Simulation summary

| Formula | Space group | Theory | Elastic shear modulus [GPa] | Young's modulus E [GPa] |
|---|---|---|---|---|
| X2-scandium monosilicate | - | r2SCAN | 70 | 178 |
| ZnTi2O4F2 | C2 | r2SCAN | 50 | 132 |
| bismuth nickel fluoride BiNiF6 | P-1 | r2SCAN | 21 | 44 |
| titanium copper germanide TiCuGe | P4/nmm | r2SCAN | 76 | 195 |